DFT results

Compound, Symmetry, System, Functional, Theoretical smallest direct gap [eV]
Sr4ZnS5, #139, -, evGW@r²SCAN, 3.317
Cd4SSe2Te, #115, -, HISS+SOC, 1.481
BaGaPO, P3m1, -, PBEsol+D3(BJ), 1.747
Ca3MgO4, #65, uniaxially strained by -1.6% along [001], HSE06, 5.576